{"formula": "WFe2", "sg": "P63/mmc", "xc": "r2SCAN", "largest atomic moment [μB]": 2.66, "magnetisation [T]": 1.56, "size of the spin polarisation at Fermi level [%]": 10, "lead of parallel spins over the best other order [meV per magnetic atom]": 43}
{"formula": "CrTi5Nb18O36", "sg": "P3", "xc": "r²SCAN+U", "largest atomic moment [μB]": 2.39}